Within r²SCAN, Cs3Ag2Cl2Br3 [I4/mmm, No. 139] (-1% uniaxial strain along [110]) is found to have a strain energy per atom of 0.401 meV per atom and an axial stress under uniaxial loading (tensile positive) of -0.348 GPa.

Be2ZnSe3 [Cc, No. 9] (+2.4% biaxial strain in the (001) plane) was studied in r²SCAN, where its strain energy per atom equals 11.14 meV per atom and its average in-plane stress (tensile positive) equals 3.773 GPa.